We ran DFT (r2SCAN) on interstitial molecular O2 in low-density amorphous InGaZnO4 (ρ = 4.75 g/cm³) (charge -2, as a peroxide ion, with O bonded to Zn at 1.99 Å, In at 2.17 Å, and O bonded to In at 2.16 Å) (remark: a learned potential made the glass) and found that its O-O bond length is 1.493 Å, its highest harmonic wavenumber of the defect's atoms, with the host held is 835 cm-1 and its mean Bader charge of that O is -0.67 e.